Calculated properties

## V/N co-substituted polar orthorhombic ZrO2, V at 6.25% of the cation sublattice and N at 3.12% of the anion sublattice, cell and ions relaxed to zero stress, single Zr30V2O62N2 SQS cell
HSE06 hybrid DFT results
remark: not checked against measurements
VRH bulk modulus: 184 GPa
G_VRH: 95 GPa

## dual cation-doped m-Hf0.5Zr0.5O2 (P21/c) with Ga on 3.12% and Sc on 3.12% of cation sites and charge-compensating vacancies on 1.56% of O sites, cell and ions relaxed to zero stress, single Hf15Zr15GaScO63 SQS cell
r2SCAN+rVV10 results
remark: not checked against measurements
VRH bulk modulus: 189 GPa
G_VRH: 95 GPa